Simulation summary

Li8Na7PbS8 in C2/m, no. 12 (near configuration) was studied in PBEsol0 (remark: doubtful: it includes the strain energy of another functional's geometry), where its pair association energy (negative favors association) equals -1.097 eV.
B24C5As in P1 (close pair) was studied in MACE-MPA-0 (machine-learned potential) (remark: doubtful: the cells may differ in a second way, such as a distortion that only some of them made, so their differences needn't come from the stated change), where its pair association energy (negative favors association) equals 1.953 eV.
Within r2SCAN meta-GGA, AsLuP3Te4Y7 in C2/m, no. 12 (long dopant–dopant distance) (remark: doubtful: the cell, or its vacuum, may be too small for this result) is found to have a pair association energy (negative favors association) of 0.022 eV.
Within r2SCAN meta-GGA, FeHg3Se9Zn5 in P3, no. 143 (long dopant–dopant distance) (remark: doubtful) is found to have a pair association energy (negative favors association) of 0.095 eV.
Within HSE06 hybrid DFT, AuB24Si7 in P1, no. 1 (long dopant–dopant distance) (remark: doubtful: it includes the strain energy of another functional's geometry) is found to have a pair association energy (negative favors association) of -0.865 eV.
Within PBEsol+D3, Al9As2GeIn2Sb10 in Pm, no. 6 (near configuration) (remark: doubtful: it includes the strain energy of another functional's geometry) is found to have a pair association energy (negative favors association) of -0.033 eV.
Sn5PbSiO8 in Imm2 (far pair) was studied in r2SCAN+rVV10+SOC (remark: doubtful: it includes the strain energy of another functional's geometry), where its pair association energy (negative favors association) equals -0.085 eV.
Zn11CdS2Se10 in R3 (far pair) was studied in HSE06 hybrid DFT (remark: doubtful: the reference from which the result counts may be unsound), where its pair association energy (negative favors association) equals 0.044 eV.
Within r2SCAN+SOC, a sheet of PS9Te2Zr6 (long dopant–dopant distance) (remark: doubtful: it includes the strain energy of another functional's geometry) is found to have a pair association energy (negative favors association) of -0.620 eV.
Al7CdIn6Mg2Sr4 in Amm2, no. 38 (middle impurity pair) was studied in MACE-MPA-0 (machine-learned potential), where its pair association energy (negative favors association) equals 0.006 eV.
Bi12Ge3Si2Te19 in Cm, no. 8 (near configuration) was studied in DFT-LDA (remark: doubtful: it includes the strain energy of another functional's geometry), where its pair association energy (negative favors association) equals -0.600 eV.
Within DFT (PBEsol), CCs6P5Pt3 in P1, no. 1 (near configuration) is found to have a pair association energy (negative favors association) of -1.994 eV.
GaIn6P6Sn in P1, no. 1 (near configuration) was studied in HSE06 hybrid DFT (remark: doubtful: it includes the strain energy of another functional's geometry), where its pair association energy (negative favors association) equals -1.430 eV.
Ta6S11Br in P31m (middle pair) was studied in rVV10 (remark: doubtful: the cells may differ in a second way, such as a distortion that only some of them made, so their differences needn't come from the stated change), where its pair association energy (negative favors association) equals -0.186 eV.
Within DFT (PBEsol), Br3Cd3Cl5Cs3S in Cm, no. 8 (long dopant–dopant distance) is found to have a pair association energy (negative favors association) of -0.846 eV.
Rb4Ag2As2SeS7 in P1 (far pair) was studied in PET-OMat-S (machine-learned potential), where its pair association energy (negative favors association) equals -0.013 eV.